Calculated properties

crystal & theory & remark & valence offset (film less substrate) [eV] & conduction offset (film less substrate) [eV] & experimental value \\
\hline
indium tantalate (010) covered by scandium tantalate (010) & r2SCAN+rVV10 with HSE06 band edges & - & -0.0183 & 0.415 & - \\
InGaAs2(112) [zincblende (110)] covered by sodium bromide (110), lattice match 3 & r2SCAN+rVV10 with HSE06 band edges & - & -2.82 & 1.95 & - \\
silica(001) [I-42d] covered by hexagonal cadmium sulfide (11-20), lattice match 2 & r2SCAN+rVV10 with HSE06 band edges & - & 2.67 & -2.96 & - \\
zinc oxide (0001)A covered by aluminum nitride (0001)B, lattice match 3 & r2SCAN+rVV10 with HSE06 band edges & - & -0.696 & 2.43 & the interface of AlN with ZnO: valence band offset 0.4 eV (in size, film, ZnO grown by plasma-enhanced MBE, XPS), conduction band offset 3.29 eV (in size, XPS) \\
silver aluminate (11-20) covered by zinc silicon nitride (120) & r2SCAN+rVV10 with HSE06 band edges & - & 0.275 & 2.28 & - \\
R-3m RbTmS2(0001) on P-3m1 MgAl2C2(0001) & r2SCAN+rVV10 with HSE06 band edges & 4f levels left out & 1.96 & 2.62 & - \\
Pnma CaTiO3(100) on Immm CsS(101) & r2SCAN+rVV10 with HSE06 band edges & - & -1.30 & -0.0805 & - \\
P21/c As2S3(010) on I41/amd NbBO4(110) & r2SCAN+rVV10 with HSE06 band edges & - & 2.92 & 1.32 & - \\
cubic gallium nitride (110) covered by monoclinic gallium oxide (100) & r2SCAN+rVV10 with HSE06 band edges & - & -1.48 & -0.316 & the interface of GaN with Ga2O3: valence band offset 1.4 eV (GaN's edge is the higher, polycrystalline Ga2O3, by oxidation, XPS Kraut method), conduction band offset 0.1 eV (Ga2O3's edge is the higher, polycrystalline Ga2O3, by oxidation, XPS Kraut method) \\
F-43m ZnTe(110) on Fm-3m CsF(110), fit 3 & r2SCAN+rVV10 with HSE06 band edges & - & 4.96 & -0.348 & - \\
nickel bromide (0001) covered by lithium selenide (111) & r2SCAN+rVV10 with HSE06 band edges & - & 1.95 & 2.35 & - \\
Pna21 CdP2(100) on C2221 Y3TaO7(010) & r2SCAN+rVV10 with HSE06 band edges & - & 2.06 & -0.885 & - \\